First-principles data

Formula, Symmetry, Case, Method, Remark, Result
ferroelectric LiTaO3, R3c, "Sb substituting for Li, 1 in 14", r²SCAN, -, length of lattice vector a 5.212 angstrom; c lattice constant 13.81 angstrom; average nearest-neighbor distance at the 6-coordinate dopant site 2.243 angstrom; relative variation of the volume per atom 3.011 %
Zr7C2N5, C2/m, -, r²SCAN, -, length of lattice vector a 5.668 angstrom; b 3.272 angstrom; c lattice constant 18.76 angstrom
Ti3InN2 (titanium indium nitride), "P63/mmc, hexagonal", -, r²SCAN, -, length of lattice vector a 3.052 angstrom; c lattice constant 18.85 angstrom
ordered In0.5Ga0.5As, "R-3m, rhombohedral", -, PBEsol, -, length of lattice vector a 3.892 angstrom; c lattice constant 18.81 angstrom
InGaSe2, P3m1, "Bi substituting for Se (site 4 of 4), 1 in 16", r2SCAN+D3(BJ), -, length of lattice vector a 3.873 angstrom; c lattice constant 16.82 angstrom; average nearest-neighbor distance at the 3-coordinate dopant site 2.904 angstrom; relative variation of the volume per atom 1.461 %
CsRbTe3 (cesium rubidium telluride), "Cmc21, orthorhombic", -, HSE06, -, length of lattice vector a 8.730 angstrom; b 11.94 angstrom; c lattice constant 8.632 angstrom; density 4.440 g cm⁻³; average nearest-neighbor distance ⟨dNN⟩ 3.183 angstrom; smallest interatomic separation 2.769 angstrom
LiBa5Nb4O15 (lithium barium niobium oxide), "R-3m, rhombohedral", "point defect F_O (site 1 of 3), 1 in 15", r²SCAN, -, length of lattice vector a 5.820 angstrom; c lattice constant 35.89 angstrom; average nearest-neighbor distance at the 2-coordinate dopant site 2.229 angstrom; relative variation of the volume per atom 1.225 %
MgBiS2Br, -, "slab model of the (100) surface, about 13 Å thick (on the ordered crystal's own axes)", PBEsol, -, length of lattice vector a 3.906 angstrom; b 9.450 angstrom; average nearest-neighbor distance ⟨dNN⟩ 2.548 angstrom; height difference Δz between the highest and lowest atoms 10.93 angstrom
La-Ru compound La3Ru, "Pnma, orthorhombic", "point defect Fe_Ru, 1 in 8", r²SCAN, -, length of lattice vector a 7.226 angstrom; b 10.03 angstrom; c lattice constant 6.844 angstrom; average nearest-neighbor distance at the 6-coordinate dopant site 2.895 angstrom; relative variation of the volume per atom -0.566 %
Ba2Mg3In4Al, P-4m2, "Pb substituting for In (site 3 of 3), 1 in 16", r²SCAN, -, length of lattice vector a 4.800 angstrom; c lattice constant 12.47 angstrom; average nearest-neighbor distance at the 5-coordinate dopant site 2.952 angstrom; relative variation of the volume per atom 0.118 %
PtTa2S6 (platinum tantalum sulfide), "C2/m, monoclinic", "point defect As_S (site 1 of 3), 1 in 18", r2SCAN+D3(BJ), -, length of lattice vector a 11.95 angstrom; b 3.253 angstrom; c lattice constant 9.975 angstrom; average nearest-neighbor distance at the 3-coordinate dopant site 2.597 angstrom; relative variation of the volume per atom 0.283 %
Pb4Zr3TiO12 (lead zirconium titanium oxide), "Cm, monoclinic", "point defect S_O (site 2 of 7), 8.33% S", HSE06, -, length of lattice vector a 11.13 angstrom; b 11.15 angstrom; c lattice constant 5.203 angstrom; average nearest-neighbor distance at the 2-coordinate dopant site 2.605 angstrom; relative variation of the volume per atom 13.77 %
RhIn5, Pmma, -, r²SCAN, -, length of lattice vector a 8.905 angstrom; b 4.162 angstrom; c lattice constant 7.343 angstrom
Ag-Cu compound Ag2Cu, "P4/nmm, tetragonal", "point defect Pd_Ag (13-fold site), 1 in 16", r²SCAN, -, length of lattice vector a 2.878 angstrom; c lattice constant 11.04 angstrom; average nearest-neighbor distance at the 13-coordinate dopant site 2.821 angstrom; relative variation of the volume per atom -0.635 %
Hf-Ni-Zn compound HfNiZn11, "P-1, triclinic", -, r²SCAN, -, length of lattice vector a 4.964 angstrom; b 6.536 angstrom; c lattice constant 6.586 angstrom
RbTlI2 (rubidium thallium iodide), "R-3m, rhombohedral", "point defect In_Tl, 1 in 7", HSE06, -, length of lattice vector a 5.147 angstrom; c lattice constant 25.21 angstrom; average nearest-neighbor distance at the 6-coordinate dopant site 3.573 angstrom; relative variation of the volume per atom -0.132 %
Rh2PdSi2, P4/mbm, -, r²SCAN, -, length of lattice vector a 6.925 angstrom; c lattice constant 2.784 angstrom; density 9.164 g cm⁻³; average nearest-neighbor distance ⟨dNN⟩ 2.475 angstrom; smallest interatomic separation 2.436 angstrom
ordered In3Se3.5S0.5, "R3m, rhombohedral", far pair, r2SCAN+D3(BJ), -, length of lattice vector a 7.943 angstrom; c lattice constant 38.20 angstrom; closest separation of the S atom pair 6.471 angstrom
PbSnSSe, "P2/m, monoclinic", "point defect In_Pb (next to 4 S and 2 Se), 1 in 8", r²SCAN, "doubtful: the cells may differ in a second way, such as a distortion that only some of them made, so their differences needn't come from the stated change", length of lattice vector a 7.325 angstrom; b 4.250 angstrom; c lattice constant 7.408 angstrom; average nearest-neighbor distance at the 6-coordinate dopant site 3.073 angstrom; relative variation of the volume per atom 0.532 %
ZrCoGe, P4/nmm, -, r²SCAN, -, length of lattice vector a 3.814 angstrom; c lattice constant 6.427 angstrom; density 7.913 g cm⁻³; average nearest-neighbor distance ⟨dNN⟩ 2.525 angstrom; smallest interatomic separation 2.406 angstrom
rutile SnO2, -, "point defect Mo_Sn, 1 in 8", r²SCAN, -, length of lattice vector a 4.752 angstrom; c lattice constant 3.211 angstrom; average nearest-neighbor distance at the 6-coordinate dopant site 2.037 angstrom; relative variation of the volume per atom -0.473 %
LiO, P42/mnm, -, HSE06, -, length of lattice vector a 4.774 angstrom; c lattice constant 3.399 angstrom
Sr3Ga2As4 (strontium gallium arsenide), "C2/c, monoclinic", "point defect Na_Sr (6-fold site), 1 in 12", r²SCAN, -, length of lattice vector a 13.59 angstrom; b 10.53 angstrom; c lattice constant 6.734 angstrom; average nearest-neighbor distance at the 6-coordinate dopant site 3.117 angstrom; relative variation of the volume per atom -1.157 %
Cs2CdNiF6 (cesium cadmium nickel fluoride), "Fm-3m, cubic", "point defect Zn_Cd, 1 in 4", PBEsol, not the ground state, length of lattice vector a 8.535 angstrom; average nearest-neighbor distance at the 6-coordinate dopant site 2.117 angstrom; relative variation of the volume per atom -1.861 %